Computed values

Compound, Space group, Functional, Result, lab value
Hg3Ge3Si5O17, P1, r2SCAN meta-GGA, D_calc 4.33 g/cc; E_coh 5.21 eV/atom, -
Ni2Cu2Al, I4/mmm, r2SCAN meta-GGA, D_calc 7.97 g/cc; E_coh 4.40 eV/atom; D(E_F) 0.476 per eV per atom, -
cubic rubidium lead trichloride, -, r2SCAN+rVV10, D_calc 3.75 g/cc; ΔE vs. competing phases 91 meV per atom; E_coh 3.30 eV/atom, -
tellurium dioxide (TeO2), No. 14, DFT (PBEsol), D_calc 5.77 g/cc, "TeO2 (paratellurite, P41212): density = 5.99 g/cm³ (298 K)"
Pb2CaSrS4, No. 129, r2SCAN meta-GGA, D_calc 5.32 g/cc; ΔE vs. competing phases 20 meV per atom; E_coh 4.22 eV/atom, -
Al2MgGe3, No. 10, r2SCAN meta-GGA, D_calc 4.61 g/cc; ΔE vs. competing phases 295 meV per atom; E_coh 3.24 eV/atom; D(E_F) 0.37 per eV per atom, -
silver perrhenate (AgReO4), No. 74, r2SCAN meta-GGA, D_calc 4.90 g/cc; E_coh 4.99 eV/atom, AgReO4 (I41/a): density = 7.05 g/cm³ (298 K)
ScNi3CuH4, Cm, r2SCAN meta-GGA, D_calc 6.57 g/cc; E_coh 3.68 eV/atom; D(E_F) 0.113 per eV per atom, -